Relaxed structures from a DFT study of a Si vacancy near the interface of SiO2 on 4H-SiC(11-20)

They can include metastable forms and reference structures, such as a clean host or a free molecule. Learned potentials proposed many of the starting structures, and made any amorphous part.

A periodic cell (C80H4O57Si105, charge -2), relaxed in r2SCAN:
246
Lattice="10.6618 0 0 0 10.0772 0 0.455 0.5969 26.1351" pbc="T T T"
C 8.069 2.084 0.539
Si 2.779 0.126 0.63
C 2.794 2.05 0.586
C 6.391 9.487 0.624
Si 8.09 0.179 0.73
Si 4.542 5.159 0.741
C 4.526 7.048 0.664
C 10.023 7.19 0.745
Si 6.32 7.589 0.678
Si 0.987 2.605 0.788
Si 6.294 2.689 0.809
C 0.902 4.5 0.791
C 6.305 4.561 0.837
Si 9.889 5.318 0.81
C 1.059 9.485 0.762
Si 1.15 7.639 0.897
Si 0.098 0.142 2.239
Si 5.421 0.114 2.178
Si 3.662 2.637 2.205
Si 8.98 2.697 2.174
C 3.653 4.522 2.248
C 7.247 7.066 2.223
C 3.647 9.586 2.194
C 8.987 9.626 2.233
C 0.08 2.026 2.27
C 5.425 2.002 2.292
C 8.996 4.587 2.287
Si 1.881 5.132 2.309
Si 7.217 5.182 2.342
Si 3.695 7.682 2.263
Si 9.02 7.738 2.251
C 1.957 7.003 2.374
C 2.744 2.034 3.734
C 8.087 2.054 3.745
C 6.335 9.568 3.715
Si 2.775 0.142 3.757
Si 8.099 0.163 3.778
Si 0.963 2.654 3.819
C 0.985 4.536 3.829
C 6.314 4.525 3.837
Si 4.55 5.164 3.804
Si 9.876 5.179 3.836
C 4.59 7.065 3.772
C 9.895 7.083 3.787
Si 1.012 7.694 3.836
Si 6.362 7.685 3.781
C 1.003 9.584 3.766
Si 6.304 2.637 3.854
Si 0.106 0.154 5.321
C 10.723 2.043 5.34
Si 3.641 2.65 5.302
C 3.661 4.547 5.324
C 7.246 7.03 5.298
C 1.903 7.078 5.348
Si 3.682 7.701 5.314
Si 8.999 7.704 5.328
C 3.665 9.581 5.283
C 8.999 9.598 5.298
Si 5.449 10.189 5.292
C 5.394 1.992 5.362
Si 8.931 2.661 5.358
C 8.99 4.545 5.353
Si 7.208 5.132 5.387
Si 1.891 5.182 5.356
Si 2.788 0.168 6.835
Si 8.11 0.162 6.848
C 2.717 2.05 6.803
C 4.583 7.085 6.822
Si 6.368 7.663 6.836
C 6.385 9.503 6.765
C 1.007 9.612 6.846
C 8.018 2.042 6.9
Si 0.964 2.68 6.882
C 6.319 4.513 6.913
C 0.999 4.574 6.881
Si 4.575 5.196 6.869
Si 9.885 5.198 6.88
C 9.902 7.098 6.856
Si 1.014 7.73 6.873
Si 6.018 2.535 7.108
Si 3.758 2.799 8.211
Si 5.557 0.198 8.27
C 3.724 9.632 8.339
C 10.742 2.075 8.432
Si 8.926 2.692 8.422
C 9.016 4.578 8.408
C 3.649 4.658 8.39
Si 7.222 5.143 8.431
Si 1.905 5.244 8.407
C 1.923 7.138 8.39
C 7.253 7.061 8.39
Si 3.724 7.737 8.362
Si 9.016 7.73 8.399
C 9.008 9.626 8.39
Si 10.782 10.261 8.395
C 2.894 2.105 9.813
Si 8.103 0.249 9.917
Si 1.065 2.716 9.922
C 1.046 4.604 9.942
Si 4.637 5.183 9.908
Si 9.933 5.227 9.928
C 4.636 7.098 9.884
C 9.95 7.129 9.918
Si 6.397 7.748 9.906
Si 1.056 7.771 9.921
C 6.374 9.636 9.878
C 1.055 9.662 9.92
Si 2.853 10.291 9.869
C 8.006 2.166 9.993
C 6.397 4.447 9.989
C 6.716 2.966 10.522
Si 3.787 2.721 11.344
Si 5.514 0.264 11.383
C 5.607 2.181 11.367
C 3.735 4.598 11.448
C 1.971 7.144 11.445
C 7.319 7.124 11.438
Si 3.755 7.752 11.399
Si 9.073 7.776 11.447
C 3.739 9.654 11.418
C 9.042 9.672 11.438
C 10.822 2.125 11.5
Si 8.989 2.752 11.46
C 9.083 4.627 11.471
Si 1.971 5.243 11.459
Si 7.286 5.172 11.463
Si 10.82 10.311 11.457
C 2.831 2.077 12.848
C 4.691 7.079 12.882
Si 6.429 7.786 12.922
Si 2.825 10.277 12.946
C 8.149 2.078 13.02
Si 1.092 2.761 13.024
Si 6.412 2.751 12.976
C 6.414 4.624 13.047
C 1.129 4.663 13.044
Si 4.645 5.199 12.986
Si 9.994 5.273 12.962
C 9.998 7.158 13
Si 1.116 7.788 12.991
C 1.051 9.664 12.995
C 6.348 9.685 12.953
Si 8.133 10.273 12.976
Si 3.638 2.631 14.386
Si 9.037 2.771 14.437
Si 3.901 7.726 14.371
C 5.42 2.088 14.541
C 9.083 4.655 14.487
Si 7.323 5.347 14.498
C 2.12 7.249 14.519
C 7.305 7.21 14.494
Si 9.066 7.747 14.518
C 3.773 9.566 14.452
C 9.04 9.599 14.461
Si 5.499 10.278 14.542
Si 10.752 10.261 14.495
C 10.793 2.081 14.577
C 3.768 4.539 14.577
Si 2.039 5.363 14.581
H 8.549 9.983 15.362
H 2.916 2.111 15.566
O 4.793 7.312 15.723
O 1.012 5.11 15.825
O 3.103 9.53 15.784
O 6.239 9.516 15.817
O 5.522 2.736 15.878
O 6.474 5.064 15.878
Si 10.064 5.359 15.907
O 9.74 6.969 15.862
Si 6.33 7.87 15.941
Si 1.833 8.455 15.93
O 0.606 9.511 15.862
O 8.523 2.379 15.973
O 0.414 2.469 15.999
Si 5.032 4.32 15.966
Si 9.758 2.849 16.933
O 9.674 4.467 17.228
O 1.71 7.661 17.335
O 4.384 4.64 17.414
O 6.948 7.535 17.422
O 9.736 2.106 18.343
Si 1.753 7.801 18.93
Si 7.172 8.142 18.908
Si 4.564 4.276 18.96
O 8.619 8.887 18.99
O 3.329 8.026 19.248
O 5.873 9.083 19.175
O 4.002 2.808 19.259
O 6.124 4.304 19.359
O 0.649 8.914 19.366
O 3.7 10.429 19.631
O 1.414 6.464 19.798
Si 9.342 2.129 19.899
O 3.761 5.303 19.895
Si 4.418 9.031 19.872
Si 9.853 9.218 20.007
O 7.785 2.448 20.142
O 7.196 7.08 20.127
Si 3.303 1.756 20.233
O 1.712 2.01 20.247
O 9.718 0.677 20.457
Si 6.885 3.683 20.644
O 10.172 3.224 20.747
Si 2.474 5.706 20.774
Si 0.996 2.991 21.316
O 7.742 4.864 21.319
O 1.753 4.413 21.403
O 9.736 8.419 21.399
O 4.607 8.663 21.435
Si 7.172 6.348 21.569
O 3.722 1.805 21.79
O 5.833 3.225 21.759
O 3.017 6.626 21.998
O 5.652 6.355 22.144
Si 4.409 7.368 22.387
Si 5 2.207 22.676
O 8.108 6.997 22.712
O 1.008 2.301 22.789
Si 8.981 8.349 22.82
O 5.881 0.91 22.996
O 7.973 9.569 23.122
Si 7.173 0.64 23.938
O 8.054 2.005 23.942
O 4.396 7.865 23.917
O 4.518 2.904 24.035
O 10.113 8.26 23.974
O 10.012 3.74 24.057
Si 0.836 3.115 24.179
O 2.203 4.003 24.347
O 7.566 4.534 24.449
Si 8.618 3.277 24.778
Si 3.614 3.643 25.141
Si 3.942 8.32 25.395
Si 10.274 8.95 25.426
O 6.451 10.429 25.382
O 4.294 5.073 25.541
Si 7.737 5.756 25.536
O 7.42 7.379 25.47
O 0.938 9.928 25.532
O 3.845 9.96 25.481
O 9.117 10.085 25.529
O 0.736 2.425 25.641
O 9.348 5.611 25.701
O 2.449 7.716 25.703
H 5.98 2.847 25.776
H 1.883 5.498 26.058

A periodic cell (C80H4O57Si105, charge +1, net moment 1 μB), relaxed in r2SCAN:
246
Lattice="10.6618 0 0 0 10.0772 0 0.455 0.5969 26.1351" pbc="T T T"
C 8.104 2.118 0.542
Si 2.807 0.16 0.621
C 2.828 2.082 0.593
C 6.419 9.525 0.623
Si 8.12 0.216 0.72
Si 4.571 5.193 0.722
C 4.551 7.082 0.663
C 10.05 7.225 0.748
Si 6.342 7.63 0.665
Si 1.022 2.636 0.768
Si 6.333 2.729 0.79
C 0.933 4.533 0.783
C 6.336 4.601 0.827
Si 9.921 5.356 0.788
C 1.088 9.518 0.76
Si 1.176 7.674 0.888
Si 9.024 2.734 2.148
Si 0.128 0.176 2.225
Si 5.45 0.157 2.171
Si 3.7 2.674 2.192
C 3.685 4.557 2.247
C 7.27 7.114 2.231
Si 3.72 7.718 2.249
Si 9.047 7.776 2.236
C 3.677 9.622 2.201
C 9.016 9.664 2.24
C 5.466 2.045 2.291
C 0.123 2.06 2.27
C 9.027 4.624 2.279
Si 1.912 5.167 2.287
Si 7.248 5.229 2.314
C 1.983 7.037 2.376
C 6.36 9.624 3.741
Si 2.807 0.172 3.75
Si 8.131 0.197 3.767
C 2.801 2.065 3.755
C 8.136 2.09 3.752
Si 1.017 2.685 3.796
Si 6.354 2.689 3.817
C 1.017 4.565 3.824
C 6.35 4.578 3.827
Si 4.578 5.206 3.783
Si 9.912 5.217 3.809
C 4.613 7.105 3.78
C 9.916 7.118 3.793
Si 1.038 7.723 3.823
Si 6.38 7.739 3.769
C 1.032 9.614 3.77
Si 0.143 0.17 5.31
Si 5.471 0.173 5.301
C 0.134 2.062 5.339
Si 3.693 2.692 5.303
Si 9.026 2.699 5.31
C 3.688 4.58 5.324
C 9.016 4.581 5.344
Si 1.915 5.209 5.337
Si 7.241 5.217 5.342
C 7.254 7.115 5.324
Si 3.704 7.731 5.307
Si 9.026 7.735 5.32
C 3.697 9.619 5.299
C 9.021 9.628 5.313
C 5.473 2.066 5.379
C 1.926 7.102 5.352
Si 2.818 0.174 6.839
Si 8.132 0.168 6.844
C 2.812 2.069 6.849
C 4.589 7.111 6.846
C 8.127 2.061 6.898
Si 1.035 2.693 6.859
Si 6.352 2.712 6.93
C 1.021 4.578 6.879
C 6.351 4.585 6.872
Si 4.575 5.218 6.855
Si 9.909 5.198 6.863
C 9.917 7.099 6.865
Si 1.039 7.728 6.869
Si 6.36 7.731 6.858
C 1.038 9.616 6.851
C 6.357 9.637 6.862
Si 5.487 0.232 8.416
C 0.152 2.052 8.416
Si 3.681 2.714 8.394
Si 9.073 2.675 8.384
C 9.008 4.545 8.422
C 3.679 4.594 8.39
Si 1.915 5.222 8.402
Si 7.215 5.15 8.42
C 1.932 7.116 8.402
C 7.251 7.071 8.399
Si 3.711 7.744 8.375
Si 9.028 7.704 8.395
C 3.714 9.64 8.386
C 9.039 9.617 8.377
Si 0.161 10.236 8.386
C 5.505 2.172 8.573
C 2.785 2.069 9.901
Si 1.035 2.698 9.948
C 5.93 2.858 9.929
C 6.288 4.397 9.933
C 1.031 4.583 9.943
Si 4.565 5.208 9.925
Si 9.924 5.205 9.921
C 4.607 7.114 9.901
C 9.934 7.095 9.92
Si 1.047 7.73 9.932
Si 6.383 7.73 9.912
C 1.03 9.618 9.93
C 6.397 9.656 9.914
Si 8.182 10.205 9.916
Si 2.803 10.255 9.915
C 5.486 2.171 11.279
Si 3.663 2.708 11.411
Si 9.052 2.667 11.436
C 9.018 4.544 11.42
Si 7.224 5.147 11.439
C 7.277 7.07 11.421
Si 3.718 7.732 11.43
Si 9.051 7.708 11.449
C 3.705 9.63 11.444
Si 5.468 10.313 11.405
C 10.799 2.065 11.493
C 3.683 4.581 11.461
Si 1.927 5.224 11.48
C 1.94 7.116 11.46
C 9.03 9.619 11.455
Si 10.814 10.245 11.474
C 2.748 2.041 12.9
C 8.083 2.043 12.919
Si 6.329 2.708 12.935
C 4.65 7.046 12.899
Si 6.38 7.743 12.934
C 6.306 9.654 12.95
C 1.076 4.625 13.043
C 6.372 4.575 13.013
Si 4.589 5.17 13.004
Si 9.945 5.218 12.963
C 9.954 7.106 12.989
Si 1.082 7.742 13.013
C 1.013 9.619 13.008
Si 2.78 10.239 12.984
Si 8.085 10.224 12.978
Si 1.03 2.732 13.063
Si 3.579 2.602 14.426
Si 8.97 2.735 14.403
Si 3.859 7.688 14.403
C 5.365 2.041 14.48
C 9.026 4.61 14.458
Si 7.281 5.312 14.489
C 2.076 7.21 14.534
C 7.259 7.175 14.481
Si 9.018 7.702 14.519
C 3.725 9.53 14.473
C 8.993 9.56 14.453
Si 10.704 10.219 14.507
C 10.716 2.038 14.567
C 3.724 4.505 14.584
Si 1.99 5.331 14.607
Si 5.456 10.228 14.556
H 8.503 9.931 15.362
H 2.906 2.074 15.629
O 4.761 7.276 15.735
O 5.548 2.724 15.769
O 0.95 5.049 15.823
O 9.695 6.918 15.838
O 3.062 9.489 15.797
O 6.211 9.479 15.809
O 8.429 2.325 15.91
O 6.436 5.05 15.862
Si 10.005 5.307 15.91
O 0.561 9.47 15.86
O 0.311 2.43 15.975
Si 5.005 4.289 15.975
Si 6.3 7.83 15.972
Si 1.787 8.414 15.969
Si 9.644 2.789 16.922
O 9.564 4.41 17.195
O 1.662 7.607 17.347
O 4.368 4.561 17.415
O 6.955 7.498 17.418
O 9.626 2.048 18.318
Si 7.174 8.117 18.921
Si 4.557 4.262 18.989
Si 1.736 7.789 18.954
O 8.617 8.864 18.974
O 5.863 9.046 19.14
O 3.315 8.031 19.211
O 3.996 2.803 19.301
O 6.124 4.308 19.357
O 0.637 8.915 19.35
O 3.723 10.424 19.629
O 1.401 6.466 19.833
Si 9.306 2.106 19.904
O 3.749 5.324 19.871
Si 4.416 9.014 19.858
Si 9.843 9.204 20.005
O 7.201 7.068 20.144
O 7.757 2.435 20.167
Si 3.3 1.731 20.26
O 1.708 1.969 20.253
O 9.698 0.66 20.458
O 10.174 3.209 20.699
Si 6.873 3.686 20.655
Si 2.472 5.694 20.787
Si 0.988 2.971 21.297
O 7.745 4.853 21.335
O 1.761 4.385 21.389
O 9.732 8.402 21.393
O 4.609 8.634 21.415
Si 7.183 6.339 21.591
O 3.711 1.775 21.82
O 5.797 3.243 21.754
O 3.027 6.599 22.016
O 5.665 6.343 22.168
Si 4.418 7.354 22.385
Si 5 2.203 22.675
O 8.116 6.994 22.738
O 0.994 2.303 22.784
Si 8.993 8.347 22.822
O 5.905 0.92 22.992
O 7.998 9.574 23.143
Si 7.194 0.658 23.928
O 8.08 2.022 23.947
O 4.413 7.881 23.912
O 10.135 8.272 23.975
O 4.547 2.896 24.052
O 10.041 3.778 24.066
Si 0.857 3.13 24.165
O 2.227 4.013 24.345
O 7.586 4.558 24.449
Si 8.644 3.304 24.755
Si 3.642 3.666 25.125
Si 3.965 8.348 25.377
Si 10.305 8.978 25.409
O 6.476 10.468 25.39
O 4.318 5.095 25.54
Si 7.766 5.795 25.512
O 7.45 7.42 25.475
O 0.975 9.95 25.534
O 3.874 9.988 25.485
O 9.156 10.116 25.54
O 0.763 2.448 25.64
O 9.375 5.652 25.693
O 2.477 7.74 25.711
H 6.009 2.871 25.774
H 1.912 5.528 26.046

A periodic cell (C80H4O57Si105, charge +1, net moment 1 μB), relaxed in r2SCAN:
246
Lattice="10.6618 0 0 0 10.0772 0 0.455 0.5969 26.1351" pbc="T T T"
C 8.102 2.117 0.537
Si 2.804 0.159 0.621
C 2.828 2.082 0.595
C 6.416 9.524 0.623
Si 8.117 0.215 0.717
Si 4.57 5.193 0.729
C 4.549 7.081 0.664
C 10.047 7.225 0.746
Si 6.34 7.627 0.667
Si 1.022 2.636 0.773
Si 6.33 2.726 0.792
C 0.932 4.533 0.789
C 6.335 4.598 0.836
Si 9.919 5.356 0.791
C 1.085 9.517 0.759
Si 1.173 7.673 0.888
Si 9.02 2.732 2.144
Si 0.124 0.175 2.225
Si 5.447 0.154 2.17
Si 3.698 2.672 2.196
C 7.267 7.111 2.232
Si 3.717 7.717 2.25
Si 9.045 7.775 2.235
C 3.673 9.621 2.202
C 9.012 9.662 2.237
C 5.463 2.043 2.292
C 0.121 2.059 2.273
C 3.684 4.556 2.254
C 9.026 4.623 2.282
Si 1.91 5.167 2.293
Si 7.248 5.227 2.324
C 1.98 7.037 2.377
C 8.135 2.092 3.738
C 6.355 9.621 3.739
Si 2.8 0.171 3.75
Si 8.127 0.198 3.762
C 2.797 2.064 3.759
Si 1.014 2.683 3.803
Si 6.352 2.683 3.819
C 1.016 4.565 3.83
C 6.347 4.574 3.846
Si 4.574 5.203 3.791
Si 9.911 5.217 3.812
C 4.61 7.103 3.782
C 9.914 7.118 3.791
Si 1.034 7.724 3.823
Si 6.377 7.736 3.768
C 1.026 9.613 3.77
Si 0.135 0.171 5.311
Si 5.461 0.171 5.295
C 0.136 2.062 5.343
Si 3.683 2.686 5.313
Si 9.021 2.694 5.301
C 3.685 4.576 5.334
C 9.02 4.581 5.349
Si 1.909 5.207 5.345
C 7.254 7.105 5.322
Si 3.696 7.729 5.305
Si 9.025 7.738 5.318
C 3.686 9.617 5.3
C 9.014 9.628 5.307
C 5.461 2.066 5.378
Si 7.25 5.213 5.357
C 1.92 7.102 5.354
Si 2.8 0.171 6.841
Si 8.127 0.173 6.838
C 8.124 2.066 6.84
C 4.587 7.103 6.844
Si 6.354 7.738 6.835
C 6.351 9.619 6.838
C 2.816 2.067 6.874
Si 1.011 2.684 6.889
Si 6.361 2.678 6.93
C 1.024 4.573 6.894
C 6.346 4.573 6.926
Si 4.579 5.212 6.855
Si 9.904 5.214 6.87
C 9.915 7.107 6.862
Si 1.032 7.732 6.87
C 1.02 9.623 6.859
C 10.735 2.071 8.429
Si 3.727 2.674 8.422
Si 8.935 2.683 8.406
C 3.731 4.569 8.408
C 8.988 4.577 8.423
Si 1.923 5.211 8.415
Si 7.253 5.27 8.399
C 1.927 7.103 8.402
C 7.253 7.123 8.381
Si 3.696 7.734 8.364
Si 9.036 7.742 8.389
C 3.687 9.615 8.379
C 9.007 9.624 8.384
Si 5.469 10.23 8.39
Si 10.781 10.253 8.393
C 5.559 2.067 8.575
C 2.766 2.057 9.894
C 7.89 2.078 9.92
C 6.329 2.341 9.92
Si 0.992 2.689 9.946
C 1.03 4.578 9.941
Si 9.921 5.216 9.92
Si 4.574 5.258 9.922
C 4.598 7.112 9.898
C 9.927 7.107 9.918
Si 1.038 7.735 9.93
Si 6.369 7.737 9.909
C 1.009 9.623 9.929
C 6.343 9.584 9.91
Si 2.784 10.242 9.911
Si 8.095 10.237 9.914
C 5.542 2.071 11.265
Si 3.714 2.669 11.369
Si 8.923 2.685 11.434
C 3.737 4.557 11.435
C 8.998 4.578 11.418
Si 7.256 5.267 11.438
C 7.28 7.126 11.431
Si 3.704 7.722 11.436
C 3.679 9.606 11.445
C 8.999 9.628 11.446
Si 5.449 10.236 11.423
C 10.722 2.086 11.482
Si 1.937 5.215 11.46
C 1.936 7.104 11.455
Si 9.06 7.747 11.451
Si 10.771 10.262 11.466
C 2.753 2.04 12.857
Si 6.337 2.679 12.928
C 6.372 4.57 12.944
C 4.648 7.039 12.896
C 8.078 2.047 12.987
Si 1.012 2.724 13.028
C 1.082 4.62 13.021
Si 4.597 5.165 12.996
Si 9.941 5.235 12.954
C 9.953 7.116 12.99
Si 1.075 7.748 13.008
Si 6.376 7.751 12.95
C 0.995 9.627 12.997
C 6.301 9.635 12.967
Si 2.763 10.236 12.976
Si 8.08 10.229 12.983
Si 3.561 2.596 14.398
Si 8.974 2.732 14.431
Si 3.853 7.686 14.4
C 5.343 2.039 14.472
C 9.035 4.612 14.455
Si 7.294 5.309 14.46
C 2.072 7.209 14.526
C 7.261 7.168 14.482
Si 9.02 7.709 14.521
C 3.713 9.528 14.47
C 8.987 9.564 14.461
Si 10.699 10.222 14.507
C 10.728 2.042 14.568
C 3.721 4.497 14.564
Si 1.989 5.33 14.588
Si 5.443 10.224 14.555
H 8.498 9.938 15.369
H 2.872 2.072 15.593
O 4.76 7.268 15.728
O 5.52 2.703 15.771
O 6.428 5.017 15.808
O 0.954 5.052 15.806
O 9.698 6.924 15.838
O 3.06 9.479 15.798
O 6.199 9.475 15.81
O 8.458 2.335 15.95
Si 10.01 5.314 15.906
O 0.559 9.469 15.856
O 0.342 2.436 15.974
Si 4.994 4.274 15.96
Si 6.296 7.826 15.97
Si 1.781 8.409 15.967
Si 9.688 2.799 16.937
O 9.593 4.422 17.201
O 1.655 7.603 17.346
O 4.375 4.571 17.402
O 6.95 7.487 17.415
O 9.692 2.063 18.335
Si 7.17 8.112 18.917
Si 4.553 4.274 18.98
Si 1.727 7.793 18.953
O 8.611 8.865 18.968
O 5.858 9.039 19.133
O 3.303 8.048 19.21
O 3.975 2.822 19.295
O 0.626 8.918 19.346
O 6.119 4.311 19.35
O 3.742 10.44 19.625
O 1.397 6.47 19.834
Si 9.32 2.112 19.91
O 3.751 5.344 19.858
Si 4.413 9.02 19.856
Si 9.833 9.205 20.002
O 7.768 2.45 20.137
O 7.201 7.068 20.142
Si 3.299 1.74 20.256
O 1.704 1.96 20.258
O 9.684 0.659 20.463
Si 6.877 3.688 20.642
O 10.175 3.207 20.728
Si 2.475 5.699 20.782
Si 0.997 2.969 21.307
O 7.744 4.854 21.329
O 1.776 4.381 21.381
O 9.724 8.399 21.389
O 4.606 8.637 21.412
Si 7.181 6.339 21.59
O 5.809 3.233 21.743
O 3.711 1.788 21.816
O 3.026 6.601 22.015
O 5.662 6.344 22.164
Si 4.416 7.357 22.383
Si 5.002 2.208 22.672
O 8.113 6.993 22.738
O 1.008 2.304 22.794
Si 8.989 8.347 22.82
O 5.897 0.919 22.994
O 7.992 9.573 23.141
Si 7.189 0.657 23.927
O 8.074 2.022 23.944
O 4.412 7.882 23.91
O 4.55 2.909 24.047
O 10.133 8.273 23.972
O 10.039 3.773 24.064
Si 0.857 3.131 24.171
O 2.225 4.018 24.353
O 7.583 4.557 24.453
Si 8.64 3.302 24.754
Si 3.643 3.668 25.127
Si 3.963 8.347 25.377
Si 10.303 8.978 25.407
O 6.474 10.466 25.39
O 4.318 5.097 25.546
Si 7.765 5.792 25.518
O 7.448 7.415 25.478
O 0.972 9.951 25.533
O 3.872 9.987 25.486
O 9.152 10.114 25.536
O 0.761 2.45 25.646
O 9.374 5.647 25.696
O 2.475 7.739 25.711
H 6.004 2.871 25.776
H 1.912 5.528 26.053

A periodic cell (C80H4O57Si105, charge +2), relaxed in r2SCAN:
246
Lattice="10.6618 0 0 0 10.0772 0 0.455 0.5969 26.1351" pbc="T T T"
C 8.105 2.12 0.54
Si 2.808 0.163 0.615
C 2.83 2.085 0.592
C 6.42 9.528 0.62
Si 8.121 0.22 0.714
Si 4.572 5.197 0.715
C 4.552 7.085 0.661
C 10.051 7.228 0.746
Si 6.341 7.633 0.659
Si 1.024 2.639 0.761
Si 6.334 2.732 0.784
C 0.933 4.535 0.779
C 6.336 4.603 0.821
Si 9.922 5.36 0.78
C 1.089 9.52 0.757
Si 1.176 7.676 0.882
Si 9.025 2.738 2.138
Si 0.128 0.179 2.219
Si 5.451 0.16 2.165
Si 3.701 2.677 2.184
C 3.685 4.56 2.244
C 7.27 7.117 2.229
Si 3.72 7.721 2.242
Si 9.047 7.779 2.229
C 3.678 9.625 2.201
C 9.016 9.667 2.24
C 5.467 2.048 2.291
C 0.124 2.063 2.268
C 9.027 4.627 2.275
Si 1.913 5.17 2.28
Si 7.249 5.232 2.304
C 1.984 7.04 2.374
Si 2.806 0.174 3.743
C 6.36 9.627 3.742
Si 8.132 0.2 3.761
C 2.801 2.067 3.755
C 8.138 2.093 3.751
Si 1.018 2.688 3.788
Si 6.358 2.693 3.809
C 1.017 4.568 3.822
C 6.35 4.582 3.824
Si 4.578 5.209 3.773
Si 9.912 5.221 3.8
C 4.614 7.108 3.779
C 9.916 7.121 3.792
Si 1.038 7.726 3.816
Si 6.38 7.743 3.762
C 1.032 9.616 3.769
Si 0.144 0.171 5.304
Si 5.47 0.175 5.295
C 0.137 2.064 5.341
Si 3.695 2.695 5.292
Si 9.028 2.703 5.3
C 3.687 4.582 5.322
C 9.015 4.584 5.342
Si 1.913 5.212 5.328
Si 7.242 5.224 5.328
C 7.254 7.121 5.325
Si 3.703 7.732 5.298
Si 9.027 7.739 5.314
C 3.698 9.62 5.299
C 9.021 9.632 5.315
C 5.473 2.068 5.382
C 1.926 7.104 5.351
Si 2.819 0.168 6.834
Si 8.133 0.169 6.84
Si 4.573 5.222 6.841
C 4.588 7.111 6.845
C 2.825 2.066 6.853
C 8.122 2.062 6.9
Si 1.035 2.695 6.855
Si 6.357 2.726 6.912
C 1.022 4.578 6.879
C 6.348 4.589 6.864
Si 9.909 5.204 6.854
C 9.918 7.103 6.865
Si 1.04 7.729 6.864
Si 6.359 7.731 6.853
C 1.039 9.618 6.853
C 6.354 9.644 6.867
Si 5.482 0.21 8.422
C 0.152 2.052 8.417
Si 3.654 2.722 8.394
Si 9.08 2.683 8.367
C 9.007 4.548 8.422
C 3.681 4.591 8.389
Si 7.217 5.147 8.398
Si 1.907 5.225 8.398
C 1.933 7.115 8.403
C 7.25 7.063 8.4
Si 3.711 7.736 8.371
Si 9.031 7.7 8.393
C 3.712 9.636 8.39
C 9.037 9.617 8.378
Si 0.161 10.234 8.384
C 5.535 2.179 8.612
C 2.784 2.066 9.901
Si 1.026 2.698 9.949
C 5.908 2.853 9.928
C 6.3 4.338 9.934
C 1.032 4.582 9.944
Si 4.539 5.206 9.926
Si 9.922 5.207 9.923
C 4.615 7.099 9.903
C 9.934 7.095 9.922
Si 1.047 7.729 9.933
Si 6.389 7.715 9.913
C 1.026 9.618 9.932
C 6.397 9.643 9.915
Si 2.797 10.246 9.915
Si 8.181 10.182 9.918
C 5.52 2.178 11.238
Si 3.637 2.715 11.41
Si 9.056 2.672 11.448
C 9.016 4.546 11.423
C 7.276 7.062 11.424
Si 3.718 7.724 11.437
C 3.703 9.626 11.441
Si 5.462 10.291 11.398
C 10.8 2.064 11.496
C 3.687 4.578 11.465
Si 7.225 5.142 11.463
Si 1.92 5.227 11.485
C 1.941 7.116 11.462
Si 9.054 7.703 11.455
C 9.028 9.617 11.459
Si 10.813 10.242 11.478
C 2.761 2.038 12.898
C 8.081 2.044 12.921
C 4.648 7.046 12.904
Si 6.378 7.743 12.941
C 6.302 9.663 12.947
Si 6.336 2.721 12.95
C 1.077 4.625 13.046
C 6.369 4.58 13.025
Si 4.587 5.173 13.02
Si 9.945 5.222 12.974
C 9.955 7.109 12.994
Si 1.083 7.743 13.022
C 1.014 9.62 13.009
Si 2.781 10.233 12.989
Si 8.085 10.225 12.984
Si 1.031 2.734 13.066
Si 3.581 2.605 14.436
Si 8.972 2.739 14.413
Si 3.858 7.69 14.414
C 5.364 2.043 14.482
C 9.026 4.613 14.463
Si 7.283 5.319 14.505
C 2.076 7.211 14.539
C 7.258 7.181 14.485
Si 9.018 7.705 14.529
C 3.723 9.532 14.478
C 8.992 9.564 14.456
Si 10.705 10.219 14.514
C 10.722 2.039 14.57
C 3.722 4.505 14.59
Si 1.99 5.335 14.618
Si 5.453 10.23 14.564
H 8.505 9.935 15.367
H 2.896 2.067 15.626
O 4.763 7.278 15.738
O 5.552 2.728 15.764
O 0.948 5.048 15.827
O 9.694 6.918 15.841
O 3.06 9.49 15.798
O 6.213 9.482 15.808
O 8.433 2.32 15.913
O 6.435 5.053 15.869
Si 10.004 5.307 15.923
O 0.56 9.469 15.861
O 0.312 2.433 15.972
Si 5.005 4.293 15.99
Si 6.3 7.834 15.986
Si 1.786 8.413 15.984
Si 9.647 2.784 16.934
O 9.561 4.406 17.199
O 4.359 4.561 17.42
O 6.962 7.497 17.42
O 1.659 7.601 17.352
O 9.635 2.037 18.321
Si 7.176 8.118 18.931
Si 4.552 4.262 19.001
Si 1.735 7.789 18.965
O 8.618 8.865 18.972
O 5.86 9.043 19.132
O 3.315 8.033 19.206
O 3.991 2.802 19.301
O 0.635 8.917 19.348
O 6.121 4.31 19.354
O 3.726 10.424 19.632
O 1.398 6.468 19.842
Si 9.305 2.101 19.911
O 3.744 5.326 19.875
Si 4.416 9.013 19.859
Si 9.842 9.202 20.008
O 7.202 7.069 20.15
O 7.756 2.436 20.154
Si 3.297 1.73 20.262
O 1.704 1.966 20.251
O 9.693 0.657 20.466
O 10.171 3.207 20.7
Si 6.874 3.685 20.651
Si 2.468 5.693 20.796
Si 0.986 2.968 21.298
O 7.747 4.849 21.331
O 1.759 4.381 21.395
O 9.73 8.393 21.392
O 4.614 8.628 21.413
Si 7.184 6.334 21.596
O 5.798 3.24 21.748
O 3.706 1.779 21.822
O 3.026 6.597 22.024
O 5.665 6.336 22.171
Si 4.42 7.349 22.385
Si 5 2.202 22.672
O 8.117 6.988 22.745
O 0.991 2.297 22.784
Si 8.993 8.342 22.821
O 5.903 0.917 22.988
O 7.998 9.569 23.145
Si 7.193 0.655 23.922
O 8.08 2.019 23.945
O 4.419 7.881 23.911
O 10.137 8.27 23.974
O 4.555 2.898 24.053
O 10.042 3.779 24.065
Si 0.857 3.126 24.161
O 2.227 4.01 24.345
O 7.584 4.556 24.447
Si 8.644 3.304 24.745
Si 3.645 3.667 25.117
Si 3.966 8.35 25.371
Si 10.308 8.98 25.402
O 6.477 10.471 25.389
O 4.316 5.098 25.538
Si 7.766 5.798 25.502
O 7.45 7.422 25.473
O 0.979 9.95 25.532
O 3.876 9.99 25.485
O 9.16 10.117 25.54
O 0.762 2.447 25.641
O 9.374 5.654 25.689
O 2.48 7.74 25.711
H 6.006 2.865 25.775
H 1.914 5.528 26.042
